r²SCAN+rVV10 predicts that the point defect Mnᵢ in zinc telluride (space group F-43m) has a Bader charge of the Mn atom (defect charge +2) of 1.02 e.
r2SCAN predicts that the point defect Mn_Zn in sphalerite zinc selenide has a Bader charge of the Mn atom (defect charge 0) of 1.13 e.